DFT results

Compound & Symmetry & System & Method & Remark & Result \\
\hline
Cl substituting for Si at the Σ9 (221)[1-10] symmetric tilt grain boundary in fluorite CoSi2 & - & substituting for Si 2.8 Å from the boundary plane, one solute atom per 1.27 nm² & r²SCAN & not checked against measurements & bulk-to-segregation-site energy difference for the solute, substitutional in bulk CoSi$_2$ as reference (negative = exothermic segregation) -0.30 eV \\
CuAu-ordered GaAlAs2 & P-4m2 & Er on Ga's site, an ordered alloy, in the growth that favours it most, with chemical potentials relative to the elements of -2.62 eV for Er and 0 eV for Ga & r2SCAN with HSE06 band edges & the defect may not keep this charge in a larger cell; the guest's 4f shell is frozen; not checked against measurements & formation energy E$_f$ of the defect with charge -1 for a Fermi level at the top of the valence band 4.45 eV \\
the reaction CH2N* → HCN* + H* on Si-terminated C49-TiSi2(021) (axes a < c < b) & - & - & harmonic transition-state theory on r2SCAN+rVV10//rev-vdW-DF2 & the same calculation in rev-vdW-DF2 missed its lab check on barriers & log10 of the forward rate coefficient in s⁻¹ at 200 °C 4.7; log10 of the forward rate coefficient in s⁻¹ at 300 °C 6.2; log10 of the forward rate coefficient in s⁻¹ at 400 °C 7.2; log10 of the backward rate constant in site⁻¹ s⁻¹ at 300 °C and unit coverages 6.8 \\
H2O adsorbed on fluorinated α-Al2O3(0001), with 5.1 terminal F and 5.1 bridging F per nm² & - & coverage 0.73 per nm², intact & rev-vdW-DF2//r2SCAN+rVV10 & not checked against measurements; a bond of the surface opens & E$_{ad}$ (negative values indicate attraction to the surface) -1.27 eV \\